crystal & symmetry & observed & method & result \\
\hline
CsCl-type CaTl & - & formation enthalpy -163.2 kJ/mol & r2SCAN+rVV10 & formation enthalpy -0.54 eV per atom \\
Nb$_4$As$_3$ & Cmcm & - & r2SCAN+rVV10 & charge-current spin polarization P$_j$ (majority spin positive) 0.00 %; root-mean-square band velocity at E$_F$ 2.86 10⁵ m/s; smallest principal plasma frequency 2.30 eV; bulk resistivity times mean free path, ρ$_{0λ}$ 24.9 10⁻¹⁶ Ω m²; (ρλ)_min (best transport axis) 23.0 10⁻¹⁶ Ω m²; resistivity–mean free path product along the least favorable axis 26.4 10⁻¹⁶ Ω m² \\